DFT results

Within DFT-r2SCAN, a dilute La solute in Cu3Sn in P63/mmc (remark: it replaces Sn; with a chemical potential of 0.0 eV for the replaced atom) is found to have an enthalpy of dissolution of the solute from its elemental form of 0.01 eV.

Ho on Sr's site in KSrCoH6 in F-43m (in equilibrium with the phases into which the crystal would decompose) was studied in r²SCAN with HSE06 band edges (remark: further charges may be stable), where its formation energy ΔEf with the Fermi level at the center of the bandgap equals -0.13 eV.